DFT results

| Compound | Space group | Functional | Remark | Result |
|---|---|---|---|---|
| NbIr3 | Pm-3m | HSE06 hybrid DFT | without LO-TO splitting | highest optical phonon frequency at Γ 180 cm^-1 |
| tetragonal Ag2Ba3Mg | P4/mmm | HISS | - | calculated band gap 0.00 eV |